Simulation summary

crystal	method	remark	adsorption energy relative to the free atom (negative = bound) [eV]
single Co adatom on Cu(111) with Pd in a quarter of its top layer	RPBE	the same calculation in r2SCAN+rVV10 missed its lab check on metal adatoms; the added element's arrangement is assumed	-2.335